First-principles data

When LaYGa2O6 (lanthanum yttrium gallium oxide) [R32, #155] is calculated with PBE, the density is 6.519 g/cm³, the mean distance to the nearest neighbour is 2.061 Å, the lattice constant a is 5.546 Å, the lattice constant c is 13.29 Å, the mean distance from La to its 3 nearest neighbours is 2.366 Å and the mean distance from Y to its 3 nearest neighbours is 2.245 Å.
When Zr2GeSiO8 [I-4, #82] is calculated with PBE, the density is 5.460 g/cm³, the mean distance to the nearest neighbour is 1.800 Å, the lattice constant a is 4.842 Å and the mean distance from Zr to its 8 nearest neighbours is 2.226 Å.
We ran PBEsol on ScGa2AlO6 (scandium gallium aluminum oxide) [R3, #146] and found that its density is 5.181 g/cm³, its mean distance to the nearest neighbour is 1.922 Å, its lattice constant a is 5.021 Å, its lattice constant c is 13.54 Å, its mean distance from Ga to its 6 nearest neighbours is 2.013 Å and its mean distance from Sc to its 6 nearest neighbours is 2.113 Å.
We ran PBE+D3(BJ) on BiAsSb6Se12 [Pm, #6] and found that its density is 6.261 g/cm³, its mean distance to the nearest neighbour is 2.790 Å, its lattice constant a is 6.960 Å, its lattice constant b is 4.006 Å, its lattice constant c is 18.81 Å and its β of the conventional cell is 97.05 °.
When CoPdPt2Ge2Si2 [I4mm, #107] is calculated with PBEsol, the density is 11.12 g/cm³, the mean distance to the nearest neighbour is 2.413 Å, the lattice constant a is 4.779 Å, the lattice constant c is 9.899 Å, the mean distance from Pd to its 6 nearest neighbours is 2.536 Å and the mean distance from Co to its 6 nearest neighbours is 2.466 Å.
We ran PBEsol on ordered Ge0.5Si0.5O2 [P21, #4] and found that its density is 3.088 g/cm³, its mean distance to the nearest neighbour is 1.665 Å, its lattice constant a is 4.999 Å, its lattice constant b is 5.037 Å, its lattice constant c is 7.035 Å and its β of the conventional cell is 90.21 °.
We ran r2SCAN on Sn3PbSeS3 [P4/mmm] and found that its density is 5.944 g/cm³, its mean distance to the nearest neighbour is 2.952 Å, its lattice constant a is 5.904 Å, its lattice constant c is 5.918 Å, its mean distance from Se to its 6 nearest neighbours is 2.954 Å and its mean distance from S to its 6 nearest neighbours is 2.954 Å.
We ran PBE on Zr3GeSi2N8 [Pm, #6] and found that its density is 4.295 g/cm³, its mean distance to the nearest neighbour is 1.862 Å, its lattice constant a is 8.302 Å, its lattice constant b is 3.215 Å, its lattice constant c is 8.310 Å and its β of the conventional cell is 116.3 °.
We ran PBE on DyLaRu6BC3 [P-6m2] and found that its density is 10.18 g/cm³, its mean distance to the nearest neighbour is 2.289 Å, its lattice constant a is 5.541 Å, its lattice constant c is 5.855 Å, its mean distance from B to its 6 nearest neighbours is 2.179 Å and its mean distance from C to its 6 nearest neighbours is 2.165 Å.
When Ge7C [P-43m] is calculated with r2SCAN, the density is 5.467 g/cm³, the mean distance to the nearest neighbour is 2.232 Å, the lattice constant a is 5.407 Å, the mean distance from C to its 4 nearest neighbours is 2.115 Å and the mean distance from Ge to its 4 nearest neighbours is 2.382 Å.
When Sn2GeSi3C6 [P-62m] is calculated with rVV10, the density is 3.769 g/cm³, the mean distance to the nearest neighbour is 1.886 Å, the lattice constant a is 5.755 Å, the lattice constant c is 7.164 Å, the mean distance from Ge to its 3 nearest neighbours is 1.793 Å and the mean distance from Sn to its 3 nearest neighbours is 1.984 Å.
We ran PBEsol on La6In8GaGe (lanthanum indium gallium germanide) [I4/m, #87] and found that its density is 7.160 g/cm³, its mean distance to the nearest neighbour is 2.991 Å, its lattice constant a is 8.540 Å, its lattice constant c is 12.05 Å, its mean distance from Ge to its 6 nearest neighbours is 3.052 Å and its mean distance from Ga to its 6 nearest neighbours is 3.219 Å.
When ordered Al0.75In0.25Sb [P-43m, #215] is calculated with r2SCAN, the density is 4.595 g/cm³, the mean distance to the nearest neighbour is 2.702 Å, the lattice constant a is 6.272 Å, the mean distance from In to its 4 nearest neighbours is 2.805 Å and the mean distance from Al to its 4 nearest neighbours is 2.688 Å.
When Na2LiRh3O6 [C2/m] is calculated with PBE, the density is 5.902 g/cm³, the mean distance to the nearest neighbour is 2.139 Å, the lattice constant a is 5.435 Å, the lattice constant b is 9.407 Å, the lattice constant c is 5.355 Å and the β of the conventional cell is 109.9 °.
When WTeCrMoO12 [P4, #75] is calculated with PBEsol, the density is 5.371 g/cm³, the mean distance to the nearest neighbour is 1.811 Å, the lattice constant a is 5.115 Å, the lattice constant c is 7.698 Å, the mean distance from Mo to its 6 nearest neighbours is 1.916 Å and the mean distance from Cr to its 6 nearest neighbours is 1.833 Å.
We ran LDA on ordered Cd0.75Hg0.25Te [P-43m, #215] and found that its density is 6.651 g/cm³, its mean distance to the nearest neighbour is 2.767 Å, its lattice constant a is 6.396 Å, its mean distance from Cd to its 4 nearest neighbours is 2.765 Å and its mean distance from Hg to its 4 nearest neighbours is 2.783 Å.
We ran r2SCAN on NaAu3 intermetallic [Fm-3m, #225] and found that its density is 13.99 g/cm³, its mean distance to the nearest neighbour is 2.871 Å, its lattice constant a is 6.631 Å, its mean distance from Au to its 8 nearest neighbours is 2.871 Å and its mean distance from Na to its 8 nearest neighbours is 2.871 Å.
We ran PBEsol on Hf2TiC3 (hafnium titanium carbide) [Immm, #71] and found that its density is 10.61 g/cm³, its mean distance to the nearest neighbour is 2.235 Å, its lattice constant a is 3.192 Å, its lattice constant b is 4.522 Å, its lattice constant c is 9.560 Å and its mean distance from Ti to its 6 nearest neighbours is 2.232 Å.
We ran PBE on AuCu2AsSe4 [P-42m, #111] and found that its density is 6.287 g/cm³, its mean distance to the nearest neighbour is 2.453 Å, its lattice constant a is 5.767 Å, its lattice constant c is 5.676 Å and its mean distance from Se to its 4 nearest neighbours is 2.486 Å.
When Cs3K9Zn2Se8 [Cm] is calculated with PBE, the density is 3.205 g/cm³, the mean distance to the nearest neighbour is 3.002 Å, the lattice constant a is 17.64 Å, the lattice constant b is 10.83 Å, the lattice constant c is 8.204 Å and the β of the conventional cell is 90.86 °.
When Na4PdAu3Pb4 [C222] is calculated with PBEsol, the density is 9.576 g/cm³, the mean distance to the nearest neighbour is 2.916 Å, the lattice constant a is 9.554 Å, the lattice constant b is 10.48 Å, the lattice constant c is 5.607 Å and the mean distance from Au to its 10 nearest neighbours is 2.976 Å.
When BaSrZr2O6 (barium strontium zirconium oxide) [Pmn21, #31] is calculated with PBE, the density is 5.683 g/cm³, the mean distance to the nearest neighbour is 2.222 Å, the lattice constant a is 8.355 Å, the lattice constant b is 5.937 Å, the lattice constant c is 5.930 Å and the mean distance from Sr to its 8 nearest neighbours is 2.794 Å.
When Ba [Im-3m] is calculated with PBEsol, the density is 3.922 g/cm³ and the mean distance from Ba to its 8 nearest neighbours is 4.227 Å. In experiments on it, the density is 3.62 g/cm³ (cubic).
When zinc-blende Si0.5Ge0.5 [F-43m, #216] is calculated with PBEsol, the density is 3.897 g/cm³, the mean distance to the nearest neighbour is 2.406 Å, the mean distance from Ge to its 4 nearest neighbours is 2.406 Å and the mean distance from Si to its 4 nearest neighbours is 2.406 Å.
We ran PBE on SiGeN2O [Cc, #9] and found that its density is 3.647 g/cm³, its mean distance to the nearest neighbour is 1.708 Å, its lattice constant a is 9.212 Å, its lattice constant b is 5.687 Å, its lattice constant c is 5.032 Å and its β of the conventional cell is 90.72 °.
We ran PBE on SnSi3Ge4 [P-43m] and found that its density is 4.321 g/cm³, its mean distance to the nearest neighbour is 2.471 Å, its lattice constant a is 5.745 Å, its mean distance from Si to its 4 nearest neighbours is 2.452 Å and its mean distance from Sn to its 4 nearest neighbours is 2.603 Å.
We ran PBEsol on Au2Ag7In2Sn intermetallic [Amm2, #38] and found that its density is 11.28 g/cm³, its mean distance to the nearest neighbour is 2.874 Å, its lattice constant a is 9.328 Å, its lattice constant b is 3.046 Å, its lattice constant c is 15.51 Å and its mean distance from Sn to its 12 nearest neighbours is 3.003 Å.
When Mg2Cd3HgTe6 (magnesium cadmium mercury telluride) [C2, #5] is calculated with r2SCAN, the density is 5.380 g/cm³, the mean distance to the nearest neighbour is 2.817 Å, the lattice constant a is 6.539 Å, the lattice constant b is 19.52 Å, the lattice constant c is 6.539 Å and the β of the conventional cell is 90.00 °.
When Ti6NbMoCo16 intermetallic [I-42m, #121] is calculated with PBEsol, the density is 8.293 g/cm³, the mean distance to the nearest neighbour is 2.443 Å, the lattice constant a is 6.574 Å, the lattice constant c is 13.15 Å, the mean distance from Nb to its 16 nearest neighbours is 2.768 Å and the mean distance from Mo to its 16 nearest neighbours is 2.742 Å.
We ran PBE on In3Ga2AsSb4 [Cm] and found that its density is 5.360 g/cm³, its mean distance to the nearest neighbour is 2.690 Å, its lattice constant a is 14.97 Å, its lattice constant b is 4.520 Å, its lattice constant c is 11.04 Å and its β of the conventional cell is 119.9 °.
When SrCaPt6O8 (strontium calcium platinum oxide) [Pm-3, #200] is calculated with PBE, the density is 11.61 g/cm³, the mean distance to the nearest neighbour is 2.140 Å, the lattice constant a is 5.886 Å, the mean distance from Ca to its 8 nearest neighbours is 2.486 Å and the mean distance from Sr to its 8 nearest neighbours is 2.612 Å.
We ran PBEsol on In2GaAl9N12 (indium gallium aluminum nitride) [P31m, #157] and found that its density is 4.341 g/cm³, its mean distance to the nearest neighbour is 1.912 Å, its lattice constant a is 5.516 Å, its lattice constant c is 10.31 Å, its mean distance from Ga to its 4 nearest neighbours is 1.924 Å and its mean distance from In to its 4 nearest neighbours is 2.095 Å.